First-principles data

Na3LiSr2Se4 [Cm] | r2SCAN meta-GGA | mean distance from Li to its 4 nearest neighbours 2.800 Å | mean distance from Na to its 4 nearest neighbours 2.858 Å